{"compound": "ReMoTe4", "system": "sheet", "method": "r2SCAN meta-GGA", "work function Φ [eV]": 4.45}
{"compound": "Au8SnZn2", "space_group": "#12", "method": "HSE06 hybrid DFT", "density of states within about 0.4 eV of the Fermi energy [states/eV per atom]": 0.232}
{"compound": "GaMn4Si3Sr2", "space_group": "#38", "method": "HSE06 hybrid DFT", "remark": "doubtful: it includes the strain energy of another functional's geometry", "formation energy from the elements [eV per atom]": -0.05}
{"compound": "BaSrIrO4", "space_group": "Cmmm", "method": "WC", "remark": "doubtful: the cells may be in different spin or electronic states, so their differences needn't come from the stated change", "density of states within about 0.4 eV of the Fermi energy [states/eV per atom]": 0.468}
{"compound": "CoPdSi", "space_group": "#129", "method": "r2SCAN meta-GGA", "power reflection coefficient at 589 nm [%]": 46.91, "index of refraction at 589 nm": 3.818, "extinction coefficient κ (λ = 589 nm)": 2.356, "index of refraction at 193 nm": 1.617, "extinction coefficient κ (λ = 193 nm)": 1.903}
{"compound": "Nb4Al2BC", "space_group": "P312", "system": "on the lattice of Nb4Ga2BC", "method": "OFR2", "density of states within about 0.4 eV of the Fermi energy [states/eV per atom]": 0.374}
{"compound": "Kr", "space_group": "#194", "expt.": "Kr (solid, Fm-3m): refractive index = 1.346 (at 546.1 nm, solid at the triple point)", "method": "HSE06+D3", "energy at which optical absorption first reaches 10 per micrometre [eV]": 9.239, "power reflection coefficient at 589 nm [%]": 2.225, "index of refraction at 589 nm": 1.351, "extinction coefficient κ (λ = 589 nm)": 0.000, "index of refraction at 193 nm": 1.427, "extinction coefficient κ (λ = 193 nm)": 0.000}
{"compound": "CaP6Pt", "space_group": "#12", "system": "using the SrPtP6 cell parameters", "method": "r2SCAN meta-GGA", "bulk modulus B_0 [GPa]": 43}